Simulation summary

formula & space group & method & remark & result \\
\hline
TaCoIr2 & I-4m2, #119 & r2SCAN & - & density of states within about 0.2 eV of the Fermi energy 0.816 states/eV per atom; average Fermi velocity 2.764 10⁵ m/s \\
MnPSe4 & P-1 & r2SCAN+rVV10 & - & theoretical band-gap energy 0.00 eV \\
Zr3RuCd2 & P4/mmm, #123 & r2SCAN+D3(BJ) & - & mean atomic volume 19.8 Å3/atom \\
Fr2NaBiH2F4 & I4/mmm & HSE06 & - & theoretical band-gap energy 3.24 eV \\
KLi2SbSe3S & Cm & r2SCAN & - & harmonic mean of the directional hole effective masses 1.301 mₑ; largest normal-mode wavenumber at the simulation cell's Brillouin-zone center 366.7 cm^-1; alloy formation enthalpy from the I-42m parent compounds KLi2SbSe4 and KLi2SbS4 2.286 meV/atom \\
InGa3BP5 & R3m & LDA & doubtful: the gap is so narrow that the bands may be inverted & electron band mass 0.22 mₑ \\
LiCuP2 & C2/m, #12 & HSE06 & - & theoretical density 3.047 g/cm^3; average distance from each atom to its closest neighbor 2.315 angstrom; lattice constant a 8.914 angstrom; lattice parameter b 3.235 angstrom; cell parameter along the c axis 5.585 angstrom; β angle of the conventional unit cell 116.3 degrees \\
Zr2CrMn2Fe & C2/m, #12 & r2SCAN+rVV10 & doubtful & density of states within about 0.2 eV of the Fermi energy 0.652 states/eV per atom; spin polarisation in the vicinity of the Fermi level 35.19 %; highest spin magnetic moment among all atomic sites 3.055 μB \\